Computed values

Within PBEsol, a single copper adatom on Cu(111) under a 3% biaxial compressive strain (remark: the same calculation in r2SCAN+rVV10 missed its lab check on metal adatoms) is found to have an adatom binding energy relative to the free atom (negative = bound) of -3.095 eV.